{"formula": "Th₂Ag", "sg": "I4/mcm", "xc": "DFT-r2SCAN", "total DOS at the Fermi energy calculated with SOC [per eV per atom]": 1.20}